{"compound": "N occupying the oxygen site in a-InGaZnO4 cooled from the melt at 3 K/ps", "system": "at an O site originally bonded to Ga at 1.85 Å, Zn at 1.97 Å, Zn at 2.14 Å, In at 2.21 Å", "method": "HSE06", "remark": "a learned potential made the glass; not checked against measurements, and a related check on crystals missed; a single hole may be bound too weakly; one site in one model", "transition level ε(−1/0) measured down from the CBM [eV]": 0.98, "transition level ε(−1/0) measured from the VBM [eV]": 1.56}